Formula & Space group & Case & Functional & Remark & Result \\
\hline
(100) silicon with a 2×1 dimer reconstruction and every dimer atom singly F-terminated & - & etch step (*O)2(*SiF)SiF + F2(g) → (*O)2SiF2 + *SiF2 (F2 breaking the Si-Si dimer bond; O inserted in two of its back bonds), cell area 1.18 nm² & r2SCAN+rVV10 & its k-points omit Γ, so the gap may be too wide & E_HOMO − E_vac of the slab before reaction -6.78 eV; lowest unoccupied orbital energy of the initial slab on the absolute vacuum scale -5.24 eV; highest occupied eigenvalue of the reacted slab, referenced to the vacuum level, with no gas-phase products present -6.79 eV; slab LUMO energy vs. vacuum after reaction, with any gas-phase product removed -5.22 eV \\
monoclinic HfO2 & P21/c & interstitial H, charge 0, spin 1/2, about C1 symmetry, nucleus: O with 1 H at 1.80 Å and 3 Hf at 2.07 to 2.15 Å, 1.8 Å from the atom with the most spin & DD-PBE0 on HSE06 geometries & this charge is never the stable one & ¹⁷O Fermi contact term -73.3 MHz; anisotropic ¹⁷O hyperfine coupling constant b (A∥ = a + 2b) -23.2 MHz; ¹⁷O quadrupolar coupling constant CQ 1.19 MHz; net spin within the atom's Voronoi cell 0.139 electrons \\
CH3NC on Rh(111) & - & - & rev-vdW-DF2 & this method missed its lab check & ΔE_form with CH4, NH3 and H2 gases as the energy reference 2.12 eV \\
amorphous InGaZnO4 (cooled at 270 K/ps) & - & O atom (bonded to 2 In and 1 Ga at 2.00 to 2.15 Å), defect-free, quenched sample 7 & LAK on r2SCAN geometries & such values missed their lab check; a learned potential made the glass & ¹⁷O quadrupole coupling C_Q (eQV_zz/h) 4.96 MHz \\
gaseous Rh(NMe2)3 & - & name: tris(dimethylamido)rhodium & binary-encounter-Bethe (BEB) theory on Hartree-Fock orbitals with an ωB97M-V threshold & not checked against measurements; Hartree-Fock's electronic state may differ from DFT's & 50 eV total electron ionisation (EI) cross-section 27.1 Å²; 70 eV total electron ionisation (EI) cross-section 28.9 Å²; 100 eV total electron ionisation (EI) cross-section 28.4 Å²; 200 eV total electron ionisation (EI) cross-section 22.9 Å²; 500 eV total electron ionisation (EI) cross-section 13.6 Å²; 1000 eV total electron ionisation (EI) cross-section 8.29 Å² \\
gas-phase dissociative electron attachment e⁻ + SiF2(NMe2) → SiF2 + NMe2⁻ & - & - & ωB97M-V//ωB97X-D3(BJ) & not checked against measurements & thermodynamic threshold (T = 0 K) 1.39 eV \\
e + SiBr → Si+ + Br- + e (ion-pair production, gas phase) & - & - & ωB97M-V//ωB97X-D3(BJ) & not checked against measurements & thermodynamic threshold (T = 0 K) 8.39 eV \\
an isolated pair of neutral Mg and Ca atoms & - & lowest electronic state found, head-on collision, by centre-of-mass energy & scalar-relativistic ωB97M-V & not checked against measurements & apsis of the collision at 1000 eV 0.4178 angstrom; apsis of the collision at 3000 eV 0.2556 angstrom \\
Al(CH3CH(CH2)CH3)Cp adsorbed on Al-terminated Al3Ta(110) & - & - & rev-vdW-DF2 & - & total net Bader charge summed over the adsorbate atoms -0.31 e; work function shift on adsorption at 1 adsorbate per 1.86 nm² -0.30 eV; highest harmonic wavenumber of the adsorbate 3131 cm⁻¹ \\
alpha-quartz SiO2 & - & Bi_Si center, in the q = +1 charge state & r2SCAN meta-GGA & such values missed their lab check & initial-state O 1s core-level binding-energy shift relative to the perfect crystal, averaged over 4 atoms 2.0 Å from the defect center 2.16 eV; O 1s binding energy shift relative to defect-free bulk in the initial-state approximation (single atom 3.4 Å from the defect centre) 1.10 eV; initial-state O 1s BE shift vs. pristine bulk (2-atom average, 3.5 Å from defect center, 3rd highest value of 3 site types there) 0.88 eV; O 1s binding-energy shift from the defect-free crystal in the initial-state approximation (average of 2 atoms 3.5 Å from the defect center, 2nd highest shift of 3 distinct groups at that distance) 1.02 eV; initial-state ΔEB(O 1s), defective minus perfect crystal, for a single atom 3.5 Å from the defect centre (highest signed value of 3 site types there) 1.07 eV; O 1s binding energy shift relative to defect-free bulk in the initial-state approximation (single atom 4.0 Å from the defect centre) 0.89 eV \\
an antiparallel bilayer of SnSe2 in AbC AcB stacking & - & under a vertical pressure of 1 GPa, sites lettered from the bottom, anions in capitals & r2SCAN+rVV10 & not checked against measurements & interlayer spacing d (between the facing atomic planes) 2.928 angstrom; electrostatic potential jump from the vacuum below to the vacuum above 25.5 mV; interlayer shear mode of rigid layers 19.9 cm⁻¹; rigid-layer compressional mode frequency 32.4 cm⁻¹; ⟨φ⟩_top − ⟨φ⟩_bottom (layer averages of the electrostatic potential at the atoms) 28.0 mV; electron transfer between the layers (positive when the upper layer gains electrons) -0.71 ×10¹² cm⁻² \\
dimerized Ge(100) slab (2×1 reconstruction, one terminal H per dimer atom) & - & band of the Ge-H stretch of GeH bonded to three Ge (8 modes per cell), 1.3 nm² surface cell & r2SCAN+rVV10 & - & mean length of the bonds involved in the stretch 1.541 angstrom; Cartesian force constant of the bonded pair projected onto the bond axis 15.1 eV/Å² \\
Mn substituting for W in free-standing monolayer 2H-WS2 & - & - & HSE06 hybrid DFT & such values missed their lab check & (0/+) CTL above the VBM 0.49 eV; (0/+) CTL below the CBM 1.88 eV; CTL (+1/0) w.r.t. vacuum -5.63 eV; (-/0) CTL above the VBM 1.59 eV; (-/0) CTL below the CBM 0.77 eV; CTL (0/-1) w.r.t. vacuum -4.52 eV \\
AlH3Cl(a) + WCl4(a) → WHCl4(a) + AlH2Cl(a) on a W(110) surface & - & - & optB88-vdW//rev-vdW-DF2 & the same calculation in rev-vdW-DF2 missed its lab check; only an estimate, as no saddle converged & ETS − EIS, with the reactants adsorbed separately as the initial state 0.77 eV \\
deposition of Mo(s) from MoF5(g) and 5/2 CH3CH(CH3)OH(g), releasing 5/2 CH3C(CH3)O(g) and 5 HF(g) & - & - & CCSD(T) with measured sublimation enthalpies & - & ΔrH(298 K) 0.44 eV \\
F/NH-terminated a-Si3N4 (4.3 F/nm², 4.3 NH/nm²) & - & etch step (*N)3SiF + HF(g) → (*N)2SiF2 + *NH (HF breaking the Si-N back bond), cleavage of the 1.80 Å bond of the Si initially coordinated by F at 1.58 Å and N at 1.73, 1.77 and 1.80 Å, cell area 1.16 nm² & rev-vdW-DF2//r2SCAN+rVV10 & not checked against measurements; one patch of a glass that a learned potential made; one site of one small amorphous model; the surface is metastable, as it has a lower form & pre-reaction adsorption energy (negative = favorable) -0.47 eV \\
α-Al2O3 & R-3c, rhombohedral & Ga_Al–H_i, C1-symmetric defect with net charge +1 & HSE06 at r2SCAN's lattice & - & H–O bond length at the defect 0.989 angstrom; H···A distance (A = nearest acceptor faced by the defect H, here O) 1.724 angstrom \\
BN & F-43m, cubic & Si_B center, charge -1, atom: Si with 4 N at 1.69 to 1.77 Å and 2 B at 2.07 Å, part of the defect & r2SCAN ΔSCF & such values missed their lab check; the frozen core may make Si's shifts 10 to 20% too large & Si 2p core-level shift with respect to Si_B in the +1 charge state -2.15 eV; Si 2p BE shift due to initial-state effects, relative to the Si-on-B defect at q = +1 -1.87 eV; final-state component of the Si 2p CLS (vs. Si_B with q = +1) -0.28 eV \\
adsorbed Cu monomer on Ru(0001) stretched biaxially by 3% & - & - & DFT (PBEsol) & the same calculation in r2SCAN+rVV10 missed its lab check on metal adatoms & energy change on adsorbing an isolated atom on the surface (negative if bound) -3.676 eV \\
F_O in amorphous In-Ga-Zn-O (In:Ga:Zn = 2:1:1) & - & in place of an O atom that was bonded to Zn at 1.91 and 1.95 Å and In at 2.13 and 2.14 Å, Fermi level at the bottom of the conduction band, with 1/2 F2 and 1/2 O2 as references & HSE06 (relaxed in HSE06) & a learned potential made the glass; not checked against measurements; one site in one model; may include the glass's own relaxation & formation energy in charge state +1 -0.40 eV \\
a-InGaZnO (In:Ga:Zn = 3:1:2) & - & O atom (bonded to 3 In; to 4 In without the defect; 2.84 Å from the defect) at an O vacancy (charge +2; the missing O was bonded to 3 In and 1 Zn; nearest metals In at 2.4 Å, In at 2.5 Å, In at 2.6 Å, Zn at 2.8 Å and In at 3.5 Å) & r2SCAN meta-GGA & not checked against measurements; a learned potential made the glass; without the cell's charged background, about 0.2 eV higher per unit of positive charge; with the core hole its sign may differ & O 1s XPS binding energy shift (initial-state approximation) referenced to the mean of all O sites in the defect-free film 0.36 eV; O 1s binding energy shift in the initial-state approximation, relative to the same atom without the defect 0.24 eV \\
amorphous indium gallium oxide (2:1 In:Ga) with one O replaced by N & - & relative to half a molecule each of N2 and O2, electron chemical potential at the CBM, O site with original nearest neighbours Ga at 1.86, 1.94 Å and In at 2.26 Å & HSE06 hybrid DFT & a learned potential made the glass; not checked against measurements, and a related check on crystals missed; one site in one model & formation energy in charge state +1 4.85 eV; formation energy in charge state -1 3.86 eV \\
the aqueous equilibrium [Bi(H2O)8]³⁺ + C6H4N3⁻ ⇌ [Bi(C6H5N3)(OH)(H2O)6]²⁺ + H2O & - & ligand, in any protonation state: benzotriazole & PBE0-D3(BJ)/SMD//B3LYP-D4 with no outer waters & the same calculation in ωB97M-V/SMD missed its lab check; the method's mean absolute error on like measurements is 8.8 log units & log10 of the association constant at 25 °C 10.1 \\
tetragonal (P42/nmc) Hf0.5Zr0.5O2 with Ba on 3.12% of the cation sites and compensating vacancies on 1.56% of the O sites & - & clamped to the polar phase's (001) plane at +2% biaxial strain, in its own lowest orientation, one quasi-random Zr16Hf15BaO63 cell & r2SCAN+rVV10 & the tetragonal cell is distorted, and is tetragonal only on average & average dynamical charge of Ba, Born (transverse) 2.80 e; average dynamical charge of Hf, Born (transverse) 5.22 e; average dynamical charge of Zr, Born (transverse) 5.31 e; average dynamical charge of O, Born (transverse) -2.64 e \\